compound, symmetry, case, theory, result
orthorhombic NbNiB, "Pnma, #62", -, r2SCAN, magnetic moment 0.00 μB per atom
tetragonal In2Sn, "I4/mmm, #139", no spin, r2SCAN, density 7.22 g/cm³; cohesive energy 2.61 eV/atom; states at Fermi level 0.437 per eV per atom